Calculated properties

InGaV2O8 in C2/m
functional: SCAN+rVV10
remark: doubtful
CBM effective mass: 2.79 m_e

CuMg2GaS4 in I-4
functional: MVS
CBM effective mass: 0.28 m_e

PCl3 in P6_3
functional: r²SCAN+D3(BJ)
remark: doubtful
CBM effective mass: 1.22 m_e

GdLiO2 in R-3m
functional: PBEsol+SOC
CBM effective mass: 0.44 m_e

TiSi2C3 in P63mc
functional: GLLB-SC
CBM effective mass: 1.34 m_e

LaBi4AgS8 in R3m
functional: MVS
CBM effective mass: 0.90 m_e

NaAuSrSe2 in P2/c
functional: r2SCAN meta-GGA
CBM effective mass: 0.43 m_e

Cs2Au2HfSe3S in P1
functional: mBJ
CBM effective mass: 0.35 m_e

NaLi2BiBr6 in R-3
functional: HSE06 hybrid DFT
CBM effective mass: 0.81 m_e

BeHgCdO3 in Imm2
functional: LMBJ
CBM effective mass: 0.27 m_e

ZrPt2S2Se4 in C2/m
functional: HSE06+D3(BJ)
CBM effective mass: 0.63 m_e

AlSb3Nb4O16 in P1
functional: r2SCAN meta-GGA
remark: doubtful
CBM effective mass: 1.46 m_e

K2TiBr4Cl2 in I4/mmm
functional: optB88-vdW
remark: doubtful
CBM effective mass: 1.84 m_e

BeMg3Se4 in R3m
functional: GGA-PBEsol
CBM effective mass: 0.19 m_e

Al2TeSe4 in I4/m
functional: PBEsol+D3(BJ)
remark: doubtful: the k-points may have missed a band edge, or a crossing of bands
CBM effective mass: 0.90 m_e

ZnCd3SSe2Te in Cm
functional: optB88-vdW
CBM effective mass: 0.07 m_e

Na2TaBiO6 in Fm-3m
functional: GGA-PBEsol
CBM effective mass: 0.27 m_e

La2YAlO6 in R-3
functional: mTASK
remark: doubtful
CBM effective mass: 3.03 m_e

CsKAg2ZrS4 in P2
functional: DFT-LDA
CBM effective mass: 0.37 m_e

Mg2HgZn2O5 in R3m
functional: HSE06 hybrid DFT
CBM effective mass: 0.33 m_e

Rb4AuICl2 in P2/m
functional: SOGGA
remark: doubtful
CBM effective mass: 0.72 m_e

YSi2NbO8 in I-4m2
functional: DFT-LDA
remark: doubtful
CBM effective mass: 2.02 m_e

Na2LiI3Br6 in C2/m
functional: GGA-PBEsol
CBM effective mass: 0.36 m_e

SbAsS2F2 in Pmn2_1
functional: r²SCAN+rVV10
CBM effective mass: 0.47 m_e